DFT results

Formula & Symmetry & System & Theory & Result \\
\hline
tetragonal Ti2Ta5 & I4/mmm & - & HSE & DOS near EF (about ±0.2 eV) 1.238 states/eV per atom \\
SnMoSe3Te & Pm & sheet, 1 layer & r²SCAN & DOS near EF (about ±0.2 eV) 0.369 states/eV per atom \\
(0001)-oriented trigonal AuAg surface & P-3m1 & 9.5 Å slab & OFR2 & DOS near EF (about ±0.2 eV) 0.280 states/eV per atom \\
(100)-oriented tetragonal LaFeSn3 surface & I4mm & 9.3 Å slab & GGA-PBEsol & DOS near EF (about ±0.2 eV) 0.762 states/eV per atom; spin polarisation of the electronic states near the Fermi level -54.51 %; maximum local spin moment 2.184 Bohr magnetons \\
(100)-oriented tetragonal Fe8Pt surface & I4/mmm & 8.6 Å slab & HSE & DOS near EF (about ±0.2 eV) 0.297 states/eV per atom; spin polarisation of the electronic states near the Fermi level -20.02 %; maximum local spin moment 3.331 Bohr magnetons \\
(110)-oriented tetragonal Ta2AuAl surface & P4mm & 4.0 Å slab & HSEsol & DOS near EF (about ±0.2 eV) 0.672 states/eV per atom \\
VRh8 & - & (100) film, about 8 Å thick ({110} on the underlying cubic axes), with Ir for the outermost Rh & BEEF-vdW & DOS near EF (about ±0.2 eV) 1.215 states/eV per atom \\
Zr3Rh2AuAl3 & P-62m & (10-10) surface, 18.8 Å film & GGA-PBEsol & DOS near EF (about ±0.2 eV) 0.567 states/eV per atom \\
Au2Al & - & (001) film, about 11 Å thick, with silver in place of the outermost gold & GGA-PBEsol & DOS near EF (about ±0.2 eV) 0.250 states/eV per atom \\
(11-20)-oriented rhombohedral CaYSeS surface & R3m & 7.9 Å slab & HISS & DOS near EF (about ±0.2 eV) 0.515 states/eV per atom \\
GdCu & - & (110) film, about 12 Å thick, with silver in place of the outermost copper & HSE & DOS near EF (about ±0.2 eV) 0.758 states/eV per atom; spin polarisation of the electronic states near the Fermi level 16.75 %; maximum local spin moment 7.361 Bohr magnetons \\
Ti4In & Immm & (010) surface, 5.8 Å film & DFT-LDA & DOS near EF (about ±0.2 eV) 1.782 states/eV per atom \\